The band of the bend of CH bonded to two C and N (mixed with the rock of CH3 bonded to C; the lower in wavenumber of 2 such; 2 modes per cell) at the reacting site after the step SiH3(NiPr2) → SiH3* + NiPr2* on clean Ru(0001) surface (1.0 nm² cell) was studied in r2SCAN+rVV10 (remark: the product may have lower forms), where its band composition (share of the assigned motion) equals 66 %.

The band of the twist of NH2 bonded to Ru and Si (mixed with the wag of NH2 bonded to Ru and Si; one mode per cell) at the reacting site after the step Ru(chd)(CO)3 → Ru(chd)(CO)2* + CO (chd = 1,3-cyclohexadiene) on β-Si₃N₄(0001) with 6.0 NH₂/nm² and 6.0 NH/nm² (1.5 nm² cell) was studied in r2SCAN+rVV10 (remark: the product may have lower forms), where its band composition (share of the assigned motion) equals 55 %.

The band of the bend of OH bonded to Si (mixed with the motion of the slab's own bonds; the lower in wavenumber of 2 such; one mode per cell) at the reacting site before the step O-H* + SiCl4 → O-SiCl3* + HCl on amorphous SiO₂ with 4.1 OH/nm² (1.5 nm² cell) was studied in r2SCAN+rVV10 (remark: one small patch, and a learned potential made the glass; less sure, as it couples to atoms that were held), where its band composition (share of the assigned motion) equals 70 %.

Within r2SCAN+rVV10, the band of the rock of CH3 bonded to Si (mixed with the antisymmetric Si-C stretch of CH3 bonded to Si; the 2nd highest in wavenumber of 3 such; 2 modes per cell) at the reacting site after the step O-H* + SiMe3(NMe2) → O-SiMe3* + HNMe2 on OH-terminated Si(111) (one OH per surface Si atom) (1.2 nm² cell) (remark: an idealized termination; the product may have lower forms) is found to have a band composition (share of the assigned motion) of 59 %.

Within r2SCAN+rVV10, the band of the torsion of CH3 bonded to N (4 modes per cell) at the reacting site after the step Hf(NMe2)4 → Hf(NMe2)3* + NMe2* on clean Ir(111) surface (1.0 nm² cell) (remark: the product may have lower forms) is found to have a band composition (share of the assigned motion) of 62 %.

The band of the bend of OH bonded to two Hf (mixed with the Hf-O stretch of OH bonded to Hf; the 5th highest in wavenumber of 7 such; one mode per cell) at the reacting site before the step O-H* + O-Hf(OH)3* → (O)2Hf(OH)2* + H2O (earlier: HfCl4 binds at O-H and loses Cl as HCl, then H2O replaces the grafted group's Cl with OH, releasing HCl (three times)) on hydroxylated m-HfO₂(1̄11) with 2.3 terminal and 2.3 bridging OH groups per nm² (1.3 nm² cell) was studied in r2SCAN+rVV10, where its band composition (share of the assigned motion) equals 77 %.

The band of the rock of CH3 bonded to Al and Mo (mixed with the rock of CH3 bonded to Al; the lower in wavenumber of 2 such; one mode per cell) at the reacting site after the step AlMe3 → AlMe2* + Me* on clean Mo(110) surface (1.1 nm² cell) was studied in r2SCAN+rVV10 (remark: the product may have lower forms), where its band composition (share of the assigned motion) equals 72 %.

Within r2SCAN+rVV10, the band of the rock of CH3 bonded to Si (the highest in wavenumber of 3 such; 3 modes per cell) at the reacting site after the step O-H* + SiMe3(NMe2) → O-SiMe3* + HNMe2 on hydroxyl-covered monoclinic ZrO₂(001) with 7.5 bridged OH groups per nm² (1.1 nm² cell) (remark: the product may have lower forms) is found to have a band composition (share of the assigned motion) of 69 %.

Within r2SCAN+rVV10, the band of the rock of CH3 bonded to C (the 2nd highest in wavenumber of 3 such; one mode per cell) at the reacting site after the step O-AlMe(OiPr)* + H2O → O-Al(OH)(OiPr)* + CH4 (earlier: AlMe2(OiPr) monomer binds at O-H and loses Me as CH4) on amorphous InGaZnO₄ with 6.9 OH/nm² (1.2 nm² cell) (remark: one small patch, and a learned potential made the glass; the product may have lower forms) is found to have a band composition (share of the assigned motion) of 77 %.

Within r2SCAN+rVV10, the band of the skeletal bend at CH bonded to two C and Ru (2 modes per cell) at the reacting site after the step Ru(chd)(CO)3 → Ru(chd)(CO)2* + CO (chd = 1,3-cyclohexadiene) on hydroxylated α-Al₂O₃(0001) with a bridging OH density of 15.3 nm⁻² (1.4 nm² cell) (remark: the product may have lower forms) is found to have a band composition (share of the assigned motion) of 47 %.